DFT results

r2SCAN meta-GGA run on RbLi₂BO₃ (R32, rhombohedral) finished: crystallographic density Dx = 2.52 g/cm³, E_hull (compound itself excluded from the hull) = 64 meV atom⁻¹, atomisation energy per atom = 4.90 eV atom⁻¹
r2SCAN+U run on LiCoBO₃ (P-1, triclinic) finished: crystallographic density Dx = 3.55 g/cm³, E_hull (compound itself excluded from the hull) = -1 meV atom⁻¹
r2SCAN meta-GGA run on holmium protactinium oxide HoPaO₄ (P4/mmm, tetragonal) finished: crystallographic density Dx = 9.99 g/cm³
r2SCAN meta-GGA run on Ca₂YGe₂Si₂ (P-4m2, tetragonal) finished: crystallographic density Dx = 3.97 g/cm³, E_hull (compound itself excluded from the hull) = 59 meV atom⁻¹, atomisation energy per atom = 4.27 eV atom⁻¹, D(EF) = 0.44 per eV per atom
r2SCAN meta-GGA run on zirconium niobium carbide Zr₅Nb₉C₄ (P4mm, tetragonal) finished: crystallographic density Dx = 7.59 g/cm³, atomisation energy per atom = 6.93 eV atom⁻¹, D(EF) = 0.76 per eV per atom
r2SCAN meta-GGA run on Sc-Ni-In compound ScNi₄In (F-43m, cubic) finished: crystallographic density Dx = 8.21 g/cm³, E_hull (compound itself excluded from the hull) = -59 meV atom⁻¹, atomisation energy per atom = 4.57 eV atom⁻¹, D(EF) = 0.74 per eV per atom
r2SCAN meta-GGA run on Ti-Co-Be compound Ti₅Co₈Be₃ (Pm-3m, cubic) finished: crystallographic density Dx = 6.73 g/cm³, E_hull (compound itself excluded from the hull) = 55 meV atom⁻¹, atomisation energy per atom = 4.85 eV atom⁻¹, D(EF) = 0.35 per eV per atom
r2SCAN+rVV10 run on lead oxide PbO (Cmce, orthorhombic) finished: crystallographic density Dx = 8.44 g/cm³, E_hull (compound itself excluded from the hull) = 39 meV atom⁻¹, atomisation energy per atom = 4.17 eV atom⁻¹; vs experiment: PbO (phase not stated): density 9.53 g/cm³ (specific gravity; yellow lead oxide, sold as litharge), cohesive energy 662 kJ/mol, or 3.43 eV per atom (heats of formation)
r2SCAN meta-GGA run on scandium iron phosphide ScFe₆P₄ (P-6m2, hexagonal) finished: crystallographic density Dx = 6.36 g/cm³, atomisation energy per atom = 4.69 eV atom⁻¹, D(EF) = 0.52 per eV per atom
r2SCAN meta-GGA run on Au2HfAl (Fm-3m) finished: crystallographic density Dx = 14.02 g/cm³, E_hull (compound itself excluded from the hull) = 43 meV atom⁻¹, atomisation energy per atom = 4.72 eV atom⁻¹, D(EF) = 0.26 per eV per atom
r2SCAN meta-GGA run on ScZnGa2 (P4/mmm) finished: crystallographic density Dx = 6.29 g/cm³, E_hull (compound itself excluded from the hull) = 0 meV atom⁻¹, atomisation energy per atom = 3.30 eV atom⁻¹, D(EF) = 0.27 per eV per atom
r2SCAN meta-GGA run on BaSiO₂(OH)₂ (Fdd2, orthorhombic) finished: crystallographic density Dx = 3.92 g/cm³, E_hull (compound itself excluded from the hull) = 4 meV atom⁻¹, atomisation energy per atom = 5.26 eV atom⁻¹
r2SCAN meta-GGA run on rubidium aluminum titanium oxide RbAlTiO₄ (I-4, tetragonal) finished: crystallographic density Dx = 2.88 g/cm³, atomisation energy per atom = 5.96 eV atom⁻¹
r2SCAN+rVV10 run on half-Heusler YPdBi finished: crystallographic density Dx = 9.11 g/cm³, E_hull (compound itself excluded from the hull) = -137 meV atom⁻¹, atomisation energy per atom = 4.83 eV atom⁻¹
optB86b-vdW run on thallium silver sulfide TlAgS (Pnma, orthorhombic) finished: crystallographic density Dx = 8.49 g/cm³, E_hull (compound itself excluded from the hull) = 9 meV atom⁻¹
HSE06 hybrid DFT run on Cs2AgFeBr6 (Fm-3m) finished: crystallographic density Dx = 4.64 g/cm³
r2SCAN+U run on Na3NiFe2O6 (C2/m) finished: crystallographic density Dx = 4.47 g/cm³, E_hull (compound itself excluded from the hull) = 13 meV atom⁻¹
r2SCAN meta-GGA run on LuW5B4 (Pmmn), no spin finished: crystallographic density Dx = 15.68 g/cm³, atomisation energy per atom = 7.28 eV atom⁻¹, D(EF) = 0.25 per eV per atom
r2SCAN meta-GGA run on strontium gadolinium selenide SrGd₂Se₄ (Fd-3m, cubic) finished: crystallographic density Dx = 5.16 g/cm³, E_hull (compound itself excluded from the hull) = 80 meV atom⁻¹, atomisation energy per atom = 5.00 eV atom⁻¹
r2SCAN+rVV10 run on BaAgTlC₃S₂ (P-3m1, trigonal) finished: crystallographic density Dx = 5.40 g/cm³, atomisation energy per atom = 5.32 eV atom⁻¹, D(EF) = 0.012 per eV per atom
r2SCAN meta-GGA run on SiAs (Amm2, orthorhombic) finished: crystallographic density Dx = 3.30 g/cm³, E_hull (compound itself excluded from the hull) = 18 meV atom⁻¹, atomisation energy per atom = 3.88 eV atom⁻¹; vs experiment: SiAs (C2/m): density 3.76 g/cm³
r2SCAN meta-GGA run on Fe-Pt-Au compound FePtAu (P4mm, tetragonal) finished: crystallographic density Dx = 16.40 g/cm³, E_hull (compound itself excluded from the hull) = 30 meV atom⁻¹, atomisation energy per atom = 4.79 eV atom⁻¹, D(EF) = 0.54 per eV per atom
DFT (PBE) run on La-Co-Ni compound La₄Co₃Ni (Pmm2, orthorhombic) finished: crystallographic density Dx = 7.23 g/cm³, E_hull (compound itself excluded from the hull) = 46 meV atom⁻¹, atomisation energy per atom = 4.71 eV atom⁻¹, D(EF) = 0.80 per eV per atom
r2SCAN meta-GGA run on Y₂CAs (I-42d, tetragonal) finished: crystallographic density Dx = 5.65 g/cm³, E_hull (compound itself excluded from the hull) = 92 meV atom⁻¹, atomisation energy per atom = 5.73 eV atom⁻¹, D(EF) = 0.15 per eV per atom
r2SCAN meta-GGA run on rubidium iridium fluoride RbIrF₇ (P-1, triclinic) finished: crystallographic density Dx = 4.81 g/cm³, E_hull (compound itself excluded from the hull) = 2 meV atom⁻¹, atomisation energy per atom = 3.48 eV atom⁻¹, D(EF) = 0.46 per eV per atom
r2SCAN meta-GGA run on AlB2-type TiB2 (P6/mmm), no spin finished: crystallographic density Dx = 4.52 g/cm³, atomisation energy per atom = 6.80 eV atom⁻¹, D(EF) = 0.12 per eV per atom; vs experiment: TiB2 (P6/mmm): density 4.5 g/cm³ (whisker), cohesive energy 445 kcal/mol (derived from the formation enthalpy)
r2SCAN meta-GGA run on Pt-Al compound PtAl₂ (I4/mcm, tetragonal) finished: crystallographic density Dx = 8.59 g/cm³, atomisation energy per atom = 5.00 eV atom⁻¹, D(EF) = 0.376 per eV per atom; vs experiment: PtAl2 (Fm-3m): density 7.963 g/cm³ (X-ray)
r2SCAN meta-GGA run on Li2ScTl (F-43m) finished: crystallographic density Dx = 5.59 g/cm³, E_hull (compound itself excluded from the hull) = 20 meV atom⁻¹, atomisation energy per atom = 2.58 eV atom⁻¹, D(EF) = 0.07 per eV per atom
r2SCAN meta-GGA run on simple cubic As finished: crystallographic density Dx = 6.28 g/cm³, E_hull (compound itself excluded from the hull) = 166 meV atom⁻¹, atomisation energy per atom = 2.71 eV atom⁻¹, D(EF) = 0.39 per eV per atom; vs experiment: As (R-3m): cohesive energy 290 kJ/mol (standard atomization enthalpy); As (gray arsenic (α), R-3m): density 5.73 g/cm³
r2SCAN meta-GGA run on Cs₂LiFe(CN)₆ (Fm-3m, cubic) finished: crystallographic density Dx = 2.76 g/cm³, E_hull (compound itself excluded from the hull) = 115 meV atom⁻¹, atomisation energy per atom = 5.33 eV atom⁻¹
r2SCAN+rVV10 run on barium beryllium vanadium oxide BaBe₂V₂O₈ (P-1, triclinic) finished: crystallographic density Dx = 4.32 g/cm³, atomisation energy per atom = 6.13 eV atom⁻¹
r2SCAN+U run on mercury nickel fluoride Hg₂Ni₃F₁₅ (P1, triclinic) finished: crystallographic density Dx = 5.75 g/cm³